Computed values

crystal; space group; theory; longitudinal elastic wave velocity [km s⁻¹]; shear wave velocity [km s⁻¹]; Debye temperature T_D [K]; experimental value
MgCu2; Fd-3m; DFT-LDA; 5.32; 2.69; 377; Debye temperature = 332 K (C15)